According to rev-vdW-DF2, AlBN2 [Pmm2] (at 2 GPa) has an average electron effective mass of 0.49 m_0.

According to HLE17, AuLaO2 [Pnnm, no. 58] (biaxial ε_∥ = +0.5%, (010) plane) (remark: doubtful) has an average electron effective mass of 8.57 m_0.